Compound	Space group	Theory	Calculated bandgap energy [eV]
Fe(OH)2F	C2221	HSE06	4.64
trigonal Ba₃Hf₂SnO₉	P3̄m1	DD-r²SCANH with spin-orbit coupling	6.92
trigonal Tl₃GaCl₅	P321	PBE	2.55
orthorhombic SrAuCl	Pnma	r²SCAN+rVV10	1.43